N at the O position in alpha-quartz silica (charge +1, spin 1, about C1 symmetry, nucleus: O with 2 Si at 1.58 to 1.63 Å, 2.67 Å from the atom with the most spin) was studied in PBEsol on HSE06 geometries (remark: HSE06, which gave the structure, may spread the hole too far), where its isotropic ¹⁷O hyperfine constant A_iso equals 0.36 MHz, its uniaxial hyperfine constant b of the oxygen-17 nucleus (A∥ = a + 2b) equals -4.44 MHz, its ¹⁷O nuclear quadrupole coupling e²Qq/h equals -4.91 MHz and its N↑ − N↓ in the atom's Voronoi cell equals 0.062 electrons. Within PBEsol on HSE06 geometries, La at the Hf position in monoclinic hafnium oxide (charge 0, spin 1/2, about C1 symmetry, nucleus: O with 2 Hf at 2.04 to 2.10 Å, 1 O at 2.10 Å and 1 La at 2.36 Å, with the most spin) is found to have an isotropic ¹⁷O hyperfine constant A_iso of -35.2 MHz, a uniaxial hyperfine constant b of the oxygen-17 nucleus (A∥ = a + 2b) of -66.8 MHz, a ¹⁷O nuclear quadrupole coupling e²Qq/h of -6.30 MHz and a N↑ − N↓ in the atom's Voronoi cell of 0.416 electrons. A defect pair of Mg at the Zn position and antisite Zn on the Ga sublattice in IGZO [P2/m] (Ga and Zn ordered in rows, charge 0, spin 1/2, about C1 symmetry, nucleus: O with 3 Zn at 1.98 to 1.99 Å and 1 Ga at 2.00 Å, 2.63 Å from the atom with the most spin) was studied in DFT-HSE06, where its isotropic ¹⁷O hyperfine constant A_iso equals -8.96 MHz, its uniaxial hyperfine constant b of the oxygen-17 nucleus (A∥ = a + 2b) equals -13.2 MHz, its ¹⁷O nuclear quadrupole coupling e²Qq/h equals -1.87 MHz, its quadrupole asymmetry parameter equals 0.50, its N↑ − N↓ in the atom's Voronoi cell equals 0.074 electrons and its l = 0 projected spin population in the atom's PAW sphere equals 0.002 electrons. A vacancy of Al in theta-Al2O3 [C2/m] (charge +2, spin 3/2, on the Al site with 4 O at a mean 1.77 Å, about C1 symmetry, nucleus: O with 3 Al at 1.80 to 1.96 Å, 2.98 Å from the atom with the most spin) was studied in PBEsol on HSE06 geometries (remark: a lower, rearranged state exists; the state is in doubt; the ground state is unsure), where its isotropic ¹⁷O hyperfine constant A_iso equals -7.01 MHz, its uniaxial hyperfine constant b of the oxygen-17 nucleus (A∥ = a + 2b) equals -21.9 MHz, its ¹⁷O nuclear quadrupole coupling e²Qq/h equals -4.87 MHz and its N↑ − N↓ in the atom's Voronoi cell equals 0.415 electrons. Cu at the Hf position in HZO [Pc] (polar orthorhombic phase, Hf and Zr in alternate (001) planes, charge -2, spin 1/2, about C1 symmetry, nucleus: O with 1 Cu at 1.99 Å, 1 Hf at 2.08 Å and 1 Zr at 2.09 Å, 1.99 Å from the atom with the most spin, mean of 2 alike) was studied in PBEsol on HSE06 geometries, where its isotropic ¹⁷O hyperfine constant A_iso equals -37.8 MHz, its uniaxial hyperfine constant b of the oxygen-17 nucleus (A∥ = a + 2b) equals -15.1 MHz and its N↑ − N↓ in the atom's Voronoi cell equals 0.095 electrons.